Simulation summary

## Ba3Ga(BO3)3 [R-3]
DFT (r2SCAN) results
bulk modulus: 96 GPa